First-principles data

Compound; Symmetry; Case; Method; Computed bandgap [eV]
Co3In2; P-3m1; -; PBEsol+DMFT; 0.00
CsLaSTe; R3m; -3.6% biaxial strain in the (0001) plane; GGA-PBEsol; 1.16